Calculated properties

r2SCAN+rVV10 run on tetragonal sulfur dibromide (#122) finished: volume = 30.0 Å³ per atom
an optimally tuned hybrid run on cubic FLiBe (#227) finished: calculated band gap = 15.27 eV
r2SCAN+rVV10 run on orthorhombic TlBi2CuTe4 (#36) finished: bulk modulus = 31 GPa
r2SCAN+U+rVV10 run on TiMoBr2Cl4 (C2) finished: volume = 26.0 Å³ per atom